Calculated properties

When gaseous La(SiMe3)Cl2 (name: dichloro(trimethylsilyl)lanthanum) is calculated with binary-encounter-Bethe (BEB) theory on Hartree-Fock orbitals with an ωB97M-V threshold (remark: not checked against measurements), the peak electron-impact TICS is 23.5 Å² and the peak position of the electron-impact ionization cross section is 68 eV.